Computed values

Within BEEF-vdW, C2H6N4Se2 (#14) (remark: doubtful) is found to have a mean electron effective mass of 5.26 m_e.

Within DFT-r2SCAN, ordered Mg0.5Zn0.5O (#12) is found to have a hole mass (harmonic mean over directions) of 1.066 m_e.

Within DFT-r2SCAN, LuIn2 (#191) is found to have a density of states within about 0.2 eV of the Fermi level of 0.372 states/eV per atom, a mean Fermi velocity of 6.955 10⁵ m/s, a shear modulus (Hill average) of 28.98 GPa, a Young's modulus (Hill average) of 76.16 GPa, an elastic constant C11 of 96.59 GPa and an elastic constant C12 of 64.78 GPa.

Within rev-vdW-DF2, P2S3 (Pnma) is found to have a mean electron effective mass of 0.35 m_e.

ordered In0.125Ga0.875Se0.625S0.375 (#156) (-1.5% biaxial strain in the (0001) plane) was studied in HSE06+D3, where its volume equals 23.9 Å³/atom.

Within DFT-r2SCAN, Sr2LuFeO6 (#225) is found to have a Poisson's ratio (Hill average) of 0.277, a longitudinal speed of sound in a polycrystal of 6.451 km/s, a transverse speed of sound in a polycrystal of 3.581 km/s and an elastic Debye temperature of 509.2 K.

CuPbMg2O4 (#25) (on the lattice of CdPbMg2O4) was studied in rev-vdW-DF2, where its density of states within about 0.2 eV of the Fermi level equals 0.204 states/eV per atom, its spin polarisation near the Fermi level equals 28.04 % and its largest spin moment on one atom equals 0.395 μB.

Within DFT-PBEsol, HfNb3Si2Ge2 (Pm) is found to have a density of states within about 0.2 eV of the Fermi level of 0.570 states/eV per atom.

SnAu2SbBi2 (#8) was studied in PET-MAD-S 1.6 (machine-learned potential) (remark: doubtful: it relaxed to a cell whose proportions differ from the given one's by over 8%), where its bulk modulus equals 52 GPa.

Within PET-OMat-S (machine-learned potential), Nb3SnC (Cmcm) (+3% biaxial strain in the (100) plane, other dimensions held) is found to have an energy relative to the unstrained cell of 32.06 meV/atom and a mean in-plane stress, positive in tension of 9.348 GPa.

Within HSE12s, Fe2Co2Cu5Au3 (#8) is found to have a calculated band gap of 0.00 eV.

CoNiCu4Al4 (Cm) (at 4.5 GPa) was studied in WC, where its density of states within about 0.2 eV of the Fermi level equals 0.519 states/eV per atom.